DFT results

formula & space group & case & functional & remark & result \\
\hline
chalcopyrite AgAlS2 & I-42d & Mo substituting for Al, 1 in 10 & DFT (PBEsol) & - & cell spin magnetic moment 1 μ_B; maximum site-projected spin moment 0.568 μ_B \\
LiB$_{6}$C & #38 & Be incorporated on the Li sublattice, 1 of 8 replaced & DD-r2SCANH & doubtful & cell spin magnetic moment 0.500 μ_B; maximum site-projected spin moment 0.078 μ_B \\
aluminium chloride & - & Pb incorporated on the Al sublattice in a sheet, 1 of 8 replaced & r2SCAN+rVV10 & - & cell spin magnetic moment 1 μ_B; maximum site-projected spin moment 0.216 μ_B \\
ordered CdS$_{0.6}$Se$_{0.4}$ & #5 & Cu incorporated on the Cd sublattice (site 1 of 3), 1 of 15 replaced & DFT (PBEsol) & doubtful: the moment doesn't fit the electron count, so bands are partly filled on this k-mesh & cell spin magnetic moment 0.762 μ_B; maximum site-projected spin moment 0.219 μ_B \\
ordered CuGa$_{0.5}$Al$_{0.5}$SSe & #5 & Pd incorporated on the Cu sublattice (site 2 of 2), 1 of 10 replaced & DFT (r2SCAN) & - & cell spin magnetic moment 1 μ_B; maximum site-projected spin moment 0.445 μ_B \\
ordered Cd$_{0.8}$Hg$_{0.2}$S$_{0.8}$Se$_{0.2}$ & #1 & Bi incorporated on the S sublattice (site 4 of 4), 1 of 12 replaced & AM05 & doubtful: the moment doesn't fit the electron count, so bands are partly filled on this k-mesh & cell spin magnetic moment 0.528 μ_B; maximum site-projected spin moment 0.248 μ_B \\
zinc-blende CdTe & F-43m & Ni substituting for Cd, 1 in 16 & DFT (PBEsol) & doubtful: the cell isn't fully relaxed & cell spin magnetic moment 0.248 μ_B; maximum site-projected spin moment 0.145 μ_B \\
Mn$_{3}$Fe$_{3}$Ni & #160 & neutral Fe vacancy (next to 6 Fe, 5 Mn and 3 Ni), 28-atom host supercell & hybrid DFT (HSE06) & doubtful & cell spin magnetic moment 83.6 μ_B \\